DFT results

Within the Bethe-Salpeter equation (on r2SCAN's bands, from HSE06's gap), Na3OBr (Pm-3m) (gap: HSE06) is found to have a first optically allowed excitonic transition energy (using the HSE06 bandgap) of 2.81 eV.
La2MgTiO6 (P21/c) (gap: HSE06) was studied in the Bethe-Salpeter equation (on r2SCAN's bands, from HSE06's gap), where its first optically allowed excitonic transition energy (using the HSE06 bandgap) equals 4.22 eV.
Ba3Te2O9 (P63/mmc) (gap: HSE06) was studied in the Bethe-Salpeter equation (on r2SCAN's bands, from HSE06's gap), where its first optically allowed excitonic transition energy (using the HSE06 bandgap) equals 4.28 eV.
Within the Bethe-Salpeter equation (on r2SCAN's bands, from HSE06's gap), KSnO2 (P-1) (gap: HSE06) is found to have a first optically allowed excitonic transition energy (using the HSE06 bandgap) of 2.97 eV.
Within the Bethe-Salpeter equation (on r2SCAN's bands, from HSE06's gap), Ta2P4O15 (P21) (gap: HSE06) is found to have a first optically allowed excitonic transition energy (using the HSE06 bandgap) of 4.94 eV.
Within the Bethe-Salpeter equation (on r2SCAN's bands, from HSE06's gap), Cs2SiS3 (C2/m) (gap: HSE06) is found to have a first optically allowed excitonic transition energy (using the HSE06 bandgap) of 3.62 eV.
Within the Bethe-Salpeter equation (on r2SCAN's bands, from HSE06's gap), BiV3O9 (C2221) (gap: HSE06) is found to have a first optically allowed excitonic transition energy (using the HSE06 bandgap) of 3.12 eV.
monoclinic AlNbO4 (C2/m) (gap: HSE06) was studied in the Bethe-Salpeter equation (on r2SCAN's bands, from HSE06's gap), where its first optically allowed excitonic transition energy (using the HSE06 bandgap) equals 4.30 eV.
Within the Bethe-Salpeter equation (on r2SCAN's bands, from HSE06's gap), In2TiO5 (Pnma) (gap: HSE06) is found to have a first optically allowed excitonic transition energy (using the HSE06 bandgap) of 3.74 eV.
Cs2LiSbCl6 (Fm-3m) (gap: HSE06) was studied in the Bethe-Salpeter equation (on r2SCAN's bands, from HSE06's gap), where its first optically allowed excitonic transition energy (using the HSE06 bandgap) equals 3.29 eV.
Ruddlesden–Popper Ba3Zr2O7 (gap: HSE06) was studied in the Bethe-Salpeter equation (on r2SCAN's bands, from HSE06's gap), where its first optically allowed excitonic transition energy (using the HSE06 bandgap) equals 4.57 eV.
Sr6ZrO8 (Fm-3m) (gap: HSE06) was studied in the Bethe-Salpeter equation (on r2SCAN's bands, from HSE06's gap), where its first optically allowed excitonic transition energy (using the HSE06 bandgap) equals 4.65 eV.